Calculations on the etch step (*NH)(*O)2SiF + HF(g) + H2O(g) → (*NH)(*O)SiF2 + *OH + H2O(g) (HF breaking the Si-O back bond, with H2O as the proton's relay; NH in place of one of the site's O neighbours) on α-cristobalite SiO2(101) with 4.9 single silanols per nm² (1.63 nm² cell) with transition-state theory on rev-vdW-DF2//r2SCAN+rVV10 (remark: r2SCAN+rVV10 missed its lab check on barriers; the products lie above the transition state) yield a log10 of the elementary-step rate constant in s⁻¹ from the adsorbed state at T = 25 °C of -10.5, a log10 of the elementary-step rate constant in s⁻¹ from the adsorbed state at T = 250 °C of -1.1 and a log10 of the elementary-step rate constant in s⁻¹ from the adsorbed state at T = 600 °C of 3.9.